Simulation summary

substitutional oxygen on the sulfur sublattice of an unsupported 2H-MoS2 monolayer at 2% tensile biaxial strain by hybrid DFT (HSE06) (remark: a lower bound, as the guest's own compounds aren't counted; not checked against measurements) → E^f(q = 0) at the Mo-rich limit, O chemical potential set by gaseous O2 -2.19 eV, E^f(q = 0) at the S-rich limit, O chemical potential set by gaseous O2 -0.75 eV
CO on Se's site in free-standing monolayer 2H-WSe2 by hybrid DFT (HSE06) (remark: a lower bound, as the guest's own compounds aren't counted; not checked against measurements) → ΔHf of the neutral defect, W-rich, C referenced to graphite and O to O2 gas 0.26 eV, ΔHf of the neutral defect, Se-rich, C referenced to graphite and O to O2 gas 1.23 eV
Hf_S defect in a free-standing 2H-WS2 monolayer by r2SCAN+rVV10 (remark: not checked against measurements) → formation energy when neutral (from hcp Hf and α-S) 3.39 eV